First-principles data

| Crystal | Symmetry | System | Theory | Result |
|---|---|---|---|---|
| orthorhombic CsRbBr₅Cl | #31 | non-spin-polarized | r²SCAN+rVV10 | cell volume per atom 34.8 A^3/atom |
| tetragonal CaYRh₄Sn₂ intermetallic | #123 | - | r²SCAN | magnetic moment 0.08 μB/atom |